Simulation summary

| Compound | Functional | Closest atomic contact across the interface [Å] | Dipole potential step across the interface [eV] |
|---|---|---|---|
| trigonal HfS₂(0001) covered by orthorhombic W₂C(101) | r²SCAN+rVV10 | 2.39 | -1.08 |
| hexagonal Ba₄Ta₂O₉(10-10) covered by orthorhombic IrSi(010), coincidence cell 2 | r²SCAN+rVV10 | 1.68 | 3.21 |
| P6/mmm SrPd5(11-21) on C2/c NdNbO4(110) | r²SCAN+rVV10 | 2.27 | 1.58 |
| C2/c Cu6Sn5(110) on Fm-3m LiH(100) | r²SCAN+rVV10 | 1.63 | 0.969 |
| cubic Ge(100) covered by trigonal SrZn₂P₂(10-11), coincidence cell 2 | r²SCAN+rVV10 | 2.51 | -0.963 |
| rhombohedral La₄Ti₃O₁₂(0001) covered by hexagonal Ti₃SiC₂(0001) | r²SCAN+rVV10 | 2.01 | 2.62 |
| tetragonal Ba₂ZrO₄(110) covered by orthorhombic TiSi(001) | r²SCAN+rVV10 | 1.76 | 1.72 |
| Cmcm TiSi2(010) on F-43m GaP(100), fit 2 | r²SCAN+rVV10 | 2.34 | -2.39 |